{"formula": "PuCuIn₅", "sg": "P4/mmm, #123", "xc": "r²SCAN", "net magnetic moment [μB per atom]": 0.00}
{"formula": "HfCoZn", "sg": "Cmcm, #63", "xc": "r²SCAN", "net magnetic moment [μB per atom]": 0.00}
{"formula": "Mn₂B₂C₁₀O₁₁Br₂", "sg": "C2/c, #15", "xc": "r2SCAN+rVV10", "net magnetic moment [μB per atom]": 0.00}
{"formula": "Tl₃Mn₂Cl₇", "sg": "I4/mmm, #139", "xc": "r2SCAN+U+rVV10", "net magnetic moment [μB per atom]": 0.00}
{"formula": "La₃CrWO₆S₃", "sg": "P6₃/m, #176", "xc": "r²SCAN", "net magnetic moment [μB per atom]": 0.00}
{"formula": "FrPuO₄", "sg": "P4/mmm, #123", "xc": "r2SCAN+U", "net magnetic moment [μB per atom]": 0.00}
{"formula": "BaCo₂AsP", "sg": "I4mm, #107", "xc": "r²SCAN", "net magnetic moment [μB per atom]": 0.22}
{"formula": "CeFeSi2", "sg": "P-1", "xc": "r²SCAN", "net magnetic moment [μB per atom]": 0.00}